1. melt-quenched amorphous InGaZnO4 (quench rate 270 K/ps), O atom (bonded to 2 In and 1 Ga; 2.94 Å from the defect) at an O vacancy (charge 0; the missing O was bonded to 1 In and 2 Ga; nearest metals Ga at 1.7 Å, In at 2.0 Å, Ga at 2.1 Å, Ga at 3.0 Å and Zn at 3.3 Å): r2SCAN (remark: such values missed their lab check; a learned potential made the glass) electric quadrupole coupling constant C_Q of the O-17 nucleus 4.06 MHz, electric field gradient asymmetry parameter 0.81